Simulation summary

[r2SCAN+rVV10] polar Pca2_1 ZrO2(001) slab between the (111) faces of two gold electrodes shorted together, 8 cation planes thick, fcc Au strained to fit the film, abrupt single-domain model, polarization counted from cubic fluorite, at the interface that the polarization points away from (remark: not checked against measurements; an electrode reconstructed; the film reconstructed here): areal density of contacts from the film's O to the electrode's Au = 7.5 per nm², shortest length of contacts from the film's O to the electrode's Au = 2.11 Å, mean length of contacts from the film's O to the electrode's Au = 2.20 Å, areal density of contacts from the film's Zr to the electrode's Au = 10.0 per nm², shortest length of contacts from the film's Zr to the electrode's Au = 3.50 Å, mean length of contacts from the film's Zr to the electrode's Au = 3.57 Å